{"compound": "orthorhombic ordered In0.5Ga0.5Sb", "space_group": "Pmc2_1", "method": "r2SCAN+rVV10", "formation energy [eV per atom]": -0.18}
{"compound": "TaC", "space_group": "P63/mmc", "method": "DFT-r2SCAN", "formation energy [eV per atom]": -0.34, "experimental value": "TaC (Fm-3m): formation enthalpy -143.6 kJ/mol (298 K)"}
{"compound": "orthorhombic Hf3PdSb7", "space_group": "Pmm2", "method": "DFT-r2SCAN", "formation energy [eV per atom]": -0.38}
{"compound": "trigonal Ti2AgC", "space_group": "P-3m1", "method": "DFT-r2SCAN", "formation energy [eV per atom]": -0.54}
{"compound": "monoclinic GeSb7", "space_group": "Pm", "method": "DFT-r2SCAN", "formation energy [eV per atom]": 0.05}
{"compound": "rhombohedral Hg4Hf5N4", "space_group": "R-3m", "method": "DFT-r2SCAN", "formation energy [eV per atom]": -1.17}
{"compound": "Ba7Ca8SnO16", "space_group": "Pmn21", "method": "r2SCAN0", "formation energy [eV per atom]": -2.79}
{"compound": "MgPt5Si", "space_group": "P4/mmm", "method": "DFT-r2SCAN", "formation energy [eV per atom]": -0.61}
{"compound": "dimorphite (As4S3)", "space_group": "Pnma", "method": "r2SCAN+rVV10", "formation energy [eV per atom]": -0.12}
{"compound": "trigonal MgBe8C3N2", "space_group": "P-3m1", "method": "DFT-r2SCAN", "formation energy [eV per atom]": -0.61}
{"compound": "KNa2VO4", "space_group": "I-42m", "method": "DFT-r2SCAN", "formation energy [eV per atom]": -2.36}
{"compound": "hexagonal B2S3", "space_group": "P-62c", "method": "optB86b-vdW", "formation energy [eV per atom]": -0.40, "experimental value": "B2S3 (phase not stated): formation enthalpy -240.6 kJ/mol, or -0.4987 eV/atom (298 K)"}
{"compound": "cubic Ta26Cu", "space_group": "Im-3m", "system": "no spin", "method": "DFT-r2SCAN", "formation energy [eV per atom]": 0.03}
{"compound": "orthorhombic Mg2PI", "space_group": "Pna2_1", "method": "DFT-HSE06", "formation energy [eV per atom]": -0.80}
{"compound": "Hf3ZrO8", "space_group": "I-42m", "method": "DFT-r2SCAN", "formation energy [eV per atom]": -3.74}
{"compound": "Ti3NbB4", "space_group": "Amm2", "method": "DFT-r2SCAN", "formation energy [eV per atom]": -0.89}
{"compound": "CuGaSiTe4", "space_group": "Pc", "method": "r2SCAN+rVV10", "formation energy [eV per atom]": -0.21}
{"compound": "hexagonal Sr3(BO3)P", "space_group": "P6_3/mmc", "method": "DFT-r2SCAN", "formation energy [eV per atom]": -2.57}
{"compound": "hexagonal Ho2ErB6", "space_group": "P6/mmm", "method": "r2SCAN+rVV10", "formation energy [eV per atom]": -0.72}
{"compound": "CoNiSb", "space_group": "F-43m", "method": "DFT-r2SCAN", "formation energy [eV per atom]": 0.03}
{"compound": "rhombohedral LaGaTe2", "space_group": "R-3m", "method": "DFT-r2SCAN", "formation energy [eV per atom]": -1.15}
{"compound": "monoclinic Ag7RhP8N16", "space_group": "P2", "method": "r2SCANh", "formation energy [eV per atom]": -0.16}
{"compound": "cubic BaVO3", "method": "DFT-r2SCAN", "formation energy [eV per atom]": -2.97}
{"compound": "Co2Pt3Ge3", "space_group": "Pbam", "method": "DFT-r2SCAN", "formation energy [eV per atom]": -0.18}